With LAK on r²SCAN geometries, we obtain for a Zn atom (bonded to 4 O at 1.92 to 2.01 Å) in amorphous oxide of Ga and Zn in the atomic ratio 1:1 (defect-free, quenched sample 7) (remark: such values missed their lab check; a learned potential made the glass) a nuclear quadrupole coupling constant C_Q of ⁶⁷Zn of 16.3 MHz. With r2SCAN meta-GGA, we obtain for a Zn atom (bonded to 4 O; 3.46 Å from the defect) at an O vacancy (charge +2; the missing O was bonded to 2 In, 1 Ga and 1 Zn; nearest metals Zn at 2.2 Å, Ga at 2.3 Å, In at 2.5 Å, In at 2.5 Å and Ga at 3.2 Å) in amorphous 4:1:1 indium-gallium-zinc oxide (remark: such values missed their lab check; a learned potential made the glass; includes a lasting rearrangement of the glass) a nuclear quadrupole coupling constant C_Q of ⁶⁷Zn of -13.2 MHz and an electric field gradient asymmetry parameter of 0.45. Calculations on a Zn atom (neighbours O at 1.93, 1.94 and 2.18 Å; H at 1.61 Å; nearest metal Ga at 2.93 Å; 1.61 Å from the defect) at two interstitial H from a split H2 (charge 0; as one H on metal and a hydroxyl; the metals nearest to either H are Zn at 1.6 Å, Zn at 2.5 Å, In at 2.6 Å, In at 2.6 Å and In at 2.8 Å) in amorphous 1:1:2 indium-gallium-zinc oxide with LAK on r²SCAN geometries (remark: such values missed their lab check; a learned potential made the glass) yield a nuclear quadrupole coupling constant C_Q of ⁶⁷Zn of 29.4 MHz and an electric field gradient asymmetry parameter of 0.24. With HSE06 on r²SCAN geometries, we obtain for a Zn atom (bonded to 4 O; 3.66 Å from the defect) at an O vacancy holding one H (charge +1; as H on metal; the missing O was bonded to 2 Ga and 1 Zn; nearest metals Ga at 1.6 Å, Zn at 1.9 Å, Ga at 2.1 Å, Zn at 3.4 Å and Zn at 3.7 Å) in amorphous oxide of Ga and Zn in the atomic ratio 2:1 (remark: such values missed their lab check; a learned potential made the glass) a nuclear quadrupole coupling constant C_Q of ⁶⁷Zn of 30.3 MHz. With HSE06 on r²SCAN geometries, we obtain for a Zn atom (bonded to 4 O; to 5 O without the defect; 2.85 Å from the defect) at an O vacancy (charge +2; the missing O was bonded to 4 Zn; nearest metals Zn at 2.0 Å, Zn at 2.2 Å, Zn at 2.6 Å, Zn at 2.9 Å and Zn at 3.3 Å) in amorphous oxide of Ga and Zn in the atomic ratio 1:5 (remark: such values missed their lab check; a learned potential made the glass) a nuclear quadrupole coupling constant C_Q of ⁶⁷Zn of 12.1 MHz. Calculations on a Zn atom (bonded to 5 O at 1.96 to 2.30 Å) in amorphous oxide of Ga and Zn in the atomic ratio 1:2 (defect-free, quenched sample 3) with LAK on r²SCAN geometries (remark: such values missed their lab check; a learned potential made the glass) yield a nuclear quadrupole coupling constant C_Q of ⁶⁷Zn of 20.4 MHz. With r²SCAN with semicore states, we obtain for a Zn atom (bonded to 4 O at 1.87 to 2.08 Å) in amorphous oxide of In and Zn in the atomic ratio 1:1 (defect-free, quenched sample 5) (remark: such values missed their lab check; a learned potential made the glass) a nuclear quadrupole coupling constant C_Q of ⁶⁷Zn of -31.5 MHz. With HSE06 on r²SCAN geometries, we obtain for a Zn atom (bonded to 4 O; to 5 O without the defect; 2.07 Å from the defect) at an O vacancy with one H 3.9 Å away (charge +1; as H on metal; the missing O was bonded to 1 In and 3 Zn; the metals nearest to the vacant site are Zn at 2.0 Å, Zn at 2.1 Å, Zn at 2.4 Å, In at 2.5 Å and In at 3.0 Å) in amorphous In-Ga-Zn oxide (In:Ga:Zn = 3:1:1) (remark: such values missed their lab check; a learned potential made the glass) a nuclear quadrupole coupling constant C_Q of ⁶⁷Zn of -19.4 MHz. Calculations on a Zn atom (bonded to 4 O; 3.64 Å from the defect) at an O vacancy (charge 0; the missing O was bonded to 1 In, 1 Ga and 1 Zn; nearest metals In at 1.8 Å, Ga at 2.5 Å, Zn at 2.6 Å, Zn at 2.7 Å and In at 3.3 Å) in amorphous In-Ga-Zn oxide (In:Ga:Zn = 3:2:1) with HSE06 on r²SCAN geometries (remark: such values missed their lab check; a learned potential made the glass; it may ionize in a larger cell; the sign means little, as η is near 1) yield a nuclear quadrupole coupling constant C_Q of ⁶⁷Zn of -19.0 MHz. Calculations on a Zn atom (bonded to 4 O at 1.93 to 1.99 Å) in amorphous oxide of In and Zn in the atomic ratio 2:1 (defect-free, quenched sample 8) with LAK on r²SCAN geometries (remark: such values missed their lab check; a learned potential made the glass) yield a nuclear quadrupole coupling constant C_Q of ⁶⁷Zn of -15.3 MHz. Calculations on a Zn atom (bonded to 4 O; to 5 O without the defect; 3.86 Å from the defect) at an O vacancy holding one H (charge -1; as H on metal; the missing O was bonded to 3 In and 1 Zn; nearest metals In at 2.0 Å, In at 2.1 Å, Zn at 2.4 Å, Zn at 3.2 Å and Zn at 3.2 Å) in amorphous 2:1:3 indium-gallium-zinc oxide with HSE06 on r²SCAN geometries (remark: such values missed their lab check; a learned potential made the glass; it may ionize in a larger cell; metals trap two of the electrons, and in HSE06 such forms are almost never as stable as charge +1; includes a lasting rearrangement of the glass) yield a nuclear quadrupole coupling constant C_Q of ⁶⁷Zn of 14.9 MHz. With LAK on r²SCAN geometries, we obtain for a Zn atom (bonded to 4 O; 2.52 Å from the defect) at interstitial H (charge -1; as H on metal; nearest metals Zn at 1.6 Å, Zn at 1.7 Å, Zn at 2.4 Å, Zn at 2.5 Å and In at 3.1 Å) in amorphous oxide of In and Zn in the atomic ratio 1:5 (remark: such values missed their lab check; a learned potential made the glass; usually not the lowest form at this charge) a nuclear quadrupole coupling constant C_Q of ⁶⁷Zn of 25.9 MHz.